La6As2SbBi2P in C2/m, monoclinic; TM (remark: doubtful: it includes the strain energy of another functional's geometry); energy of mixing from La6As2SbBi3 and La6As2SbP3 in the C2/m structure 10.50 meV/atom